First-principles data

Compound; Space group; System; Theory; Remark; Result
NaLuO2; R-3m; (10-10) surface, 9.5 Å film; MACE-MPA-0 (machine-learned potential); -; γ_surf 1.6 J/m²
BeCdHg6Se8; P-42m; neutral vacancy on the Hg sublattice (site 3 of 3), 32-atom host supercell, chemical potentials taken from the elemental phases; PET-OMat-S (machine-learned potential); -; formation enthalpy 1.7 eV
Li2MgZrSe3S; Pm; -; GW (G₀W₀@HSE06); -; calculated E_gap 1.6 eV
SnSi2Ge3; C2221; -; rVV10; -; volume 25 Å³/atom
Sc3CuZn3Si2; P31m; -; BEEF-vdW; -; average DOS within approximately ±0.4 eV of the Fermi level 0.331 states/eV per atom
Ga4Al4PAs7; R3; In dopant on an Al site (site 2 of 2), 1 of 8 replaced; MACE-MPA-0 (machine-learned potential); -; energy of substitution 0.6 eV
Pt5NiCu4 (110); P4/mmm; 5.8 Å thick film; GGA-PBEsol; -; magnetic moment per atom 0.1 μ_B/atom
W2SnTeS3Se2; -; 2D form; GGA-PBEsol; -; calculated E_gap 0.0 eV
LuTeH; P-6m2; -; HISS; -; "calculated minimum direct band gap 2.616 eV; harmonic mean of the directional hole effective masses 0.196 m_0"
MgHfSb; Fmmm; -; HSE06 hybrid DFT; -; volume 23 Å³/atom
NaAg3HfS4; P-43m; Hg dopant on a Na site, 1 of 4 replaced; r²SCAN0; doubtful; calculated widest DOS gap near the Fermi level E_F 1.827 eV
Ba3Ga2; P4/mbm; -; r²SCAN+SOC; -; average DOS within approximately ±0.4 eV of the Fermi level 1.120 states/eV per atom
V4O2HF7; P1; -; vdW-DF2; doubtful: it includes the strain energy of another functional's geometry; formation energy per atom -2.7 eV per atom
AlB2-type NbB2; -; S dopant on a B site, 1 of 16 replaced; r2SCAN meta-GGA; -; "lattice parameter along the a axis 3.126 Å; unit-cell edge length c 3.409 Å; average distance from the dopant site to its 3 nearest neighbors 1.969 Å; volume change per atom 4.197 %"
Ba2Ag4Sn3Bi; P-4m2; neutral Ag-on-Sn antisite (5-fold site), 30-atom host supercell, chemical potentials taken from the elemental phases; r2SCAN meta-GGA; -; formation enthalpy 0.8 eV
CuAsO2; -; 2D form; HISS; -; IP 5.6 eV
La3Ir2PtSn3 (10-10); P-62m; 19.4 Å thick film; r²SCAN+SOC; -; average DOS within approximately ±0.2 eV of the Fermi level 0.502 states/eV per atom
HfZrSi2; Pmc21; -; PET-MAD-S 1.6 (machine-learned potential); -; volume 17 Å³/atom
MgRhPdZn; F-43m; -; WC; doubtful: it includes the strain energy of another functional's geometry; formation energy per atom -0.6 eV per atom
MgPb2SSe2; Imm2; -; PET-MAD-S 1.6 (machine-learned potential); -; lowest zone-centre optic mode frequency (negative when imaginary) 26.78 1/cm
RbLiCrO4; P31c; neutral vacancy on the Li sublattice, 42-atom host supercell, chemical potentials taken from the elemental phases; r2SCAN meta-GGA; -; formation enthalpy 5.8 eV
D024 TiPt3 (0001); -; 6.7 Å thick film; optB88-vdW; -; average DOS within approximately ±0.2 eV of the Fermi level 0.711 states/eV per atom
SrCuO2; Cmcm; Re dopant on a Cu site, 1 of 8 replaced; r2SCAN meta-GGA; doubtful; "average DOS within approximately ±0.4 eV of the Fermi level 0.131 states/eV per atom; electron spin polarization in an energy window around E_F -10.28 %; total magnetic moment per cell 2.004 Bohr magnetons; largest local magnetic moment (spin contribution) 0.514 Bohr magnetons"
SrMgPd2Ga; I-4m2; (100) surface, 8.4 Å film; DFT-LDA; doubtful; average DOS within approximately ±0.2 eV of the Fermi level 0.518 states/eV per atom
MgLaRh4; F-43m; neutral vacancy on the La sublattice, 24-atom supercell; r2SCAN meta-GGA; -; average DOS within approximately ±0.4 eV of the Fermi level 1.005 states/eV per atom
Ti2WCo3Ge3; Amm2; -; r2SCAN meta-GGA; doubtful; volume 13 Å³/atom
AgGaTe2 (010); P21/c; 4.1 Å thick film; DFT-LDA; doubtful: it includes the strain energy of another functional's geometry; γ_surf 0.4 J/m²
ZrNiZn3; P-1; Cd dopant on a Zn site (6-fold site), 1 of 18 replaced; PET-OMAD-S (machine-learned potential); -; energy of substitution 0.4 eV
ordered SrSe0.75Te0.25; Pmmm; -; r2SCAN meta-GGA; doubtful; electron band mass 0.38 m_0
HfW3C4; C2/m; -; r2SCAN meta-GGA; -; average DOS within approximately ±0.2 eV of the Fermi level 0.325 states/eV per atom
Hg2Zn5Se2Te5; P1; Al dopant on a Hg site (next to 4 Te), 1 of 4 replaced; GGA-PBEsol; -; "calculated widest DOS gap near the Fermi level E_F 0.397 eV; calculated energy of the lowest unoccupied state relative to the highest occupied state 0.000 eV"
SrAg3Ga2; P6/mmm; Sn substituting for Ga, 1 in 12; r²SCAN+SOC; doubtful: it includes the strain energy of another functional's geometry; energy of substitution 0.2 eV